Simulation summary

| formula | case | functional | remark | segregation energy from its most stable site in bulk W (negative if bound) (most stable site) [eV] |
|---|---|---|---|---|
| Σ19 (116)[1-10] symmetric tilt bicrystal of bcc W with O at the grain boundary | solute coverage 1.62 atoms/nm² | DFT (PBEsol) | the same calculation in r2SCAN missed its lab check | -3.42 |